Calculated properties

Formula; Space group; Case; Theory; Remark; Result
amorphous HfO2 with 6.7×10¹⁴ OH/cm²; -; "reaction O-H* + Hf(NMe2)4 → O-Hf(NMe2)3* + HNMe2 (Hf(NMe2)4 = tetrakis(dimethylamido)hafnium) at a full inhibitor layer of 3-hexyne (bound by hexyne + H* → C6H11*; 2.5 per nm²), 10 Pa gas pressure, 1.19 nm² cell"; transition-state theory on ωB97M-V//r2SCAN+rVV10; "not checked against measurements; a surface atom is drawn up, over an unknown barrier; an unconfirmed saddle; one patch of a glass that a learned potential made; the top may be a constrained point on the way into the layer; with estimated vibrations"; log10 of the first-order rate constant for reaction of the adsorbed species, in s⁻¹, at 250 °C -4.7
3R-MoS2; -; B interstitial; G0W0@r2SCAN + r2SCAN+rVV10 relaxation energies; "a lower state may be missing; a charge may not be stable; not converged with the cell's size; not checked against measurements"; "double donor level (2+/+) above Ev -0.17 eV; donor level (+/0) above Ev 0.61 eV; acceptor level (0/-) above Ev 0.67 eV"
α-cristobalite SiO2(101) with 4.9 single silanols per nm²; -; "band of the O-H stretch of OH bonded to Hf (the 3rd highest in wavenumber of 3 such; one mode per cell) at the reacting site before the step Hf-O-H* + SiH3(NiPr2) → Hf-O-SiH3* + HNiPr2 (earlier: HfCl4 binds at O-H and loses Cl as HCl, then H2O replaces the grafted group's Cl with OH, releasing HCl (three times)), 1.6 nm² cell"; PBEsol; such values missed their lab check in r2SCAN+rVV10; harmonic vibrational wavenumber ν̃ 3709 cm-1
rhombohedral LaAlO3; -; Ti interstitial; r2SCAN; this charge state isn't settled; Bader charge of the Ti atom in charge state +2 1.61 e
CH4 adsorbed on bare Ru(0001); -; coverage 0.99 per nm², intact; r2SCAN+rVV10; -; "net Bader charge of the adsorbate -0.01 e; ΔΦ -0.31 eV"
Y-substituted polar orthorhombic Hf0.5Zr0.5O2 with Y on 6.25% of cation sites and 1.56% of the O sites vacant to compensate it; -; (001) film, εxx = εyy = 0%, single SQS cell (Hf15Zr15Y2O63); r2SCAN+rVV10; -; "cell volume normalised by the number of cation sites 33.86 Å^3; mean anion polar displacement (fluorite reference) 0.271 Å; mean in-plane stress (tensile positive) 0.0 GPa"
amorphous InGaZnO4 generated with a cooling rate of 270 K/ps; -; "In atom (bonded to 5 O; 3.98 Å from the defect) at an O vacancy (charge 0; the missing O was bonded to 1 In, 1 Ga and 2 Zn; nearest metals In at 1.6 Å, Zn at 1.8 Å, Ga at 2.3 Å, Zn at 2.8 Å and Ga at 3.4 Å)"; r2SCAN; "not checked against measurements; a learned potential made the glass; with the core hole its sign may differ"; "initial-state In 1s core-level binding energy shift relative to the In average in the defect-free film -0.36 eV; change in the atom's initial-state In 1s binding energy on introducing the defect -0.01 eV"
amorphous indium gallium zinc oxide with an atomic ratio of In:Ga:Zn = 2:1:1; -; "O atom (bonded to 1 Ga and 3 Zn; 2.33 Å from the defect) at interstitial H (charge -1; as H on metal; nearest metals In at 1.8 Å, Zn at 1.9 Å, Zn at 1.9 Å, Zn at 2.3 Å and Ga at 3.2 Å)"; r2SCAN; "not checked against measurements; a learned potential made the glass; usually not the lowest form at this charge; without the cell's charged background, about 0.2 eV higher per unit of positive charge; with the core hole its sign may differ"; "initial-state O 1s core-level binding energy shift relative to the O average in the defect-free film -0.29 eV; change in the atom's initial-state O 1s binding energy on introducing the defect -0.18 eV"
SiCl3CH2CHCH2 adsorbed on Si-terminated MnP-type RhSi(011) (axes b < a < c); -; -; rev-vdW-DF2; this method missed its lab check on binding energies; "harmonic Gibbs free energy of adsorption at 10 Pa and 200 °C 0.41 eV; harmonic Gibbs free energy of adsorption at 10 Pa and 300 °C 0.72 eV; harmonic Gibbs free energy of adsorption at 10 Pa and 400 °C 1.03 eV"
gaseous Hf(OMe)⁺; -; singlet, cation of: methoxohafnium; ωB97X-D3(BJ); -; "Hirshfeld charge of the hafnium atom 0.97 e; charge on the MeO ligand from Hirshfeld population analysis 0.03 e"
pair of neutral Be and Te atoms in vacuum; -; lowest state found, referenced to the free atoms; scalar-relativistic CCSD(T); not checked against measurements; "potential energy of interaction with the atoms 1.5 Å apart 4.042 eV; potential energy of interaction with the atoms 1.6 Å apart 1.527 eV; potential energy of interaction with the atoms 1.8 Å apart -1.158 eV; potential energy of interaction with the atoms 2 Å apart -1.993 eV"
CoSi; P213; Hf on Co's site; LAK + defect scattering theory; "not checked against measurements; only the initial slope, as a whole at.% may add far less; may not be converged with the cell's size"; dilute-limit defect resistivity per at.% 4350 μΩ cm per at.%
gas-phase dissociative electron attachment e⁻ + TaCl3(OtBu) → TaCl2(OtBu)⁻ + Cl; -; -; ωB97M-V//ωB97X-D3(BJ); not checked against measurements; Eth (thermochemical, 0 K) 3.51 eV
hydrogenated amorphous silicon carbon nitride (SiCN:H) with 39 at.% H (model composition Si36N22C28H54); -; one CO2 molecule, at the transition state in the bottleneck of one simulation cell, centered 1.9 Å from the nearest atom of the unperturbed glass, shortest contact C···H 2.02 Å; r2SCAN+rVV10; "the glass is a bond-switching model; for the intact gas, which may also react with the glass"; "7th largest harmonic wavenumber of the guest species with the host immobilized 150 cm-1; 8th largest harmonic wavenumber of the guest species with the host immobilized 110 cm-1"
SiC; P63mc; In on Si's site at the triple Shockley stacking fault (5,3) on (0001), 4H polytype, Zhdanov numbers counted towards the Si face, charge -1, relative to its hexagonal site in the bulk on the polar fault's lower-energy side; PBEsol on rescaled r2SCAN geometries (VASP); "not checked against measurements; uncertain by about 0.01 eV from the potential step across the fault"; "E_site (cubic stacking, 0.9 Å from the fault midplane toward the anion face) 0.140 eV; site energy ΔE in a hexagonal (h) stacking environment, 1.6 Å from the centre of the planar defect towards the cation-terminated face 0.059 eV"
Ge(100)-(2×1), with one H on each dimer atom; -; (dimethylamino)trimethylsilane adsorbed, 1.28 nm² cell; transition-state theory on ωB97M-V//r2SCAN+rVV10; not checked against measurements; "log10(k_des/s⁻¹) for molecular desorption at 150 °C 11.8; log10(k_des/s⁻¹) for molecular desorption at 250 °C 12.8"
product complex (PC) for SiH3N(CH3)2 + HCOOH → SiH3OCHO + HN(CH3)2 (protolysis, gas phase); -; 2S+1 = 1; PBE0-D3(BJ)//ωB97X-D3(BJ); not checked against measurements; relative enthalpy at 298 K (vs. separated reactants) -73.8 kJ/mol
Hf(OMe)4 adsorbed on hydroxylated anatase TiO2(001), with 4.7 terminal OH per nm²; -; not dissociated, surface concentration 0.78E14 cm-2; RPBE-D3//r2SCAN+rVV10; "not checked against measurements; the real surface's reconstruction is left out; counts from the monomer, though the vapour can be largely dimers"; binding energy to the surface (negative if bound) -1.55 eV
lithium- and niobium-codoped wurtzite GaN, with 12.5% and 12.5% of cation sites occupied, respectively; -; cell and ions relaxed to zero stress, single Ga36Li6Nb6N48 SQS cell; r2SCAN+rVV10; the gap is narrow, which makes responses unsure; "mean basal-plane Born effective charge of N (⊥ c) -2.70 e; Z*33(N), mean, with axis 3 along c -2.93 e"
gas-phase reaction W((CH3)3CN)2(N(CH3)2)2 → WH((CH3)3CN)2(N(CH3)2) + CH3NCH2; -; -; transition-state theory on PBE0-D3(BJ) with Lindemann falloff; the same calculation in ωB97M-V missed its lab check on main-group rates; base-10 logarithm of the reaction rate constant in s⁻¹ at 300 °C in N2 at 100 Pa -7.0
amorphous indium gallium zinc oxide with an atomic ratio of In:Ga:Zn = 1:1:4; -; "Zn atom (bonded to 4 O; 3.89 Å from the defect) at an O vacancy (charge +2; the missing O was bonded to 1 In and 3 Zn; nearest metals Zn at 2.0 Å, Zn at 2.3 Å, In at 2.4 Å, Zn at 2.6 Å and Zn at 3.3 Å)"; HSE06 on r2SCAN geometries; "such values missed their lab check; a learned potential made the glass"; QCC C_Q for Zn-67 18.8 MHz
the reaction Co(CH2CHCH2)(CO)3* + O* → Co(CH2CHCH)(CO)3* + OH* on Co(0001); -; -; optB88-vdW//rev-vdW-DF2; this method puts whole depositions too far uphill; reaction energy with each species adsorbed separately -0.09 eV
monoclinic YAl3N4; Cm, no. 8; Zr dopant on an Al site, atomically ordered alloy, substitution at the 2a Wyckoff site, 4 neighbouring N atoms, average site–N distance 1.95 Å; r2SCAN; -; "minimum Zr–N interatomic distance in charge state +1 2.03 Å; zirconium displacement from the lattice site in the +1 charge state 0.18 Å"
gas-phase dissociative electron attachment e⁻ + SiH3(StBu) → SiH3 + StBu⁻; -; -; r2SCAN-D4//ωB97X-D3(BJ); not checked against measurements; Eth (thermochemical, 0 K) 1.46 eV
Si(111):H with one H per top Si; -; etch step (*Si)Si(OH)3 + H2O(g) → *SiH + Si(OH)4(g) (H2O breaking the last Si-Si back bond), 1.15 nm² surface cell; r2SCAN+rVV10; the reference surface relaxed to a lower form; "r(Si-O) at the TS, bond formed 1.81 Å; r(Si-H) at the TS, bond formed 2.48 Å; r(O-H) at the TS, bond broken 0.99 Å; Si-Si interatomic distance at the saddle point, a bond the reaction breaks 3.08 Å; lower bound on the imaginary frequency of the transition state 144 cm-1"
gallium- and lutetium-codoped wurtzite AlN, with 4.17% and 4.17% of cation sites occupied, respectively; -; cell and ions relaxed to zero stress, single Al44Ga2Lu2N48 SQS cell; HSE06; -; piezoelectrically stiffened longitudinal sound velocity along the c axis 10.04 km s⁻¹
amorphous Al2O3 with 7.2 OH per nm²; -; "Cl atom (in Cl2P; bonded to P; one of 2 alike) of reacted PCl3 (split into Cl2P (on O) and HCl (with H from the slab, with no bond to the surface)), coverage 0.90 per nm²"; PBEsol ΔSCF on r2SCAN+rVV10 geometries; "its lab check passed, but had no case like this; one small patch, and a learned potential made the glass; the surface is metastable, as it has a lower form; other products may be lower"; Cl 2p3/2 core ionization energy (relative to the vacuum level of the surface with no adsorbate, calibrated using one experimental peak) 204.32 eV
cubic IrAl; Pm-3m, no. 221; free-standing 3.03 nm thick (111) film, atomic layers: 35, termination: Al on both faces; r2SCAN; -; "geometry-optimised interlayer separation (layers 1 and 2 from the top) 0.873 Å; geometry-optimised interlayer separation (layers 2 and 3 from the top) 0.577 Å; geometry-optimised interlayer separation (layers 3 and 4 from the top) 1.161 Å"
a-Si3N4 with 4.3 NH2/nm² and 4.3 NH/nm²; -; "reaction Mo(PhEt)2 → Mo(PhEt)* + PhEt (Mo(PhEt)2 = bis(ethylbenzene)molybdenum) at a full inhibitor layer of butanal (bound by butanal → C4H8O*; 0.9 per nm²), 1.16 nm² supercell"; rev-vdW-DF2//r2SCAN+rVV10; "not checked against measurements; crowded by its periodic images; from a constrained structure, not a true saddle; its edge-sharing tetrahedra may be unusually reactive; one patch of a glass that a learned potential made; the slab has a lower form"; ΔE‡ (from the adsorbed state) 1.46 eV
free-standing graphene with a trivacancy; -; in a periodic sheet of 69 atoms; r2SCAN+rVV10; -; work function 4.80 eV
complex of a regular Si–Si bond and added Cl close to the Si(001)–SiO2 interface (structural model 2); -; 1.9 Å deep in Si, measured from interface 1; TASK; "one site in one model; shallow levels aren't counted; the passivant doesn't stay bonded at the defect; the defect moves or rebonds away from this site; includes a wider rearrangement of the stack"; "thermodynamically stable charge state with the Fermi level at the Si valence band maximum 1 e; q at EF = E_CBM of Si -1 e"
decomposition of adsorbed Mo(CO)2(NO) to adsorbed Mo(CO)2 and adsorbed NO on the Mo(110) surface; -; -; harmonic transition-state theory on r2SCAN+rVV10//rev-vdW-DF2; "the same calculation in rev-vdW-DF2 missed its lab check on barriers; the barrier may be far too high, as the path may not begin at the reactant's lowest pose; no saddle, as the path falls straight to the products"; "log10 kf(200 °C) in s⁻¹ 7.2; log10 kf(300 °C) in s⁻¹ 8.1; log10 kf(400 °C) in s⁻¹ 8.7; log10 of the backward rate constant in site⁻¹ s⁻¹ at 300 °C and unit coverages 8.4"